DFT results

UNaCsS3 (Cmcm) was studied in hybrid DFT (HSE06), where its calculated band gap equals 2.75 eV.
CsNb3O8 (P21/m) was studied in hybrid DFT (HSE06), where its calculated band gap equals 3.96 eV.